Simulation summary

We ran r2SCAN+SOC on orthorhombic Zr<sub>5</sub>In (Cmmm) and found that its formation energy per atom is -0.18 eV atom⁻¹.

When trigonal BaH<sub>2</sub>CdO<sub>2</sub>Cl<sub>2</sub> (P3m1) is calculated with mBEEF, the formation energy per atom is -1.74 eV atom⁻¹.